Computed values

* AgGa2S3Br (Cm): DFT-LDA atomic volume 22.1 Å^3/atom
* Cd$_5$Se$_4$Te (R3m), biaxially strained by +0.5% in the (11$\bar{2}$0) plane: DFT (PBEsol) atomic volume 29.5 Å^3/atom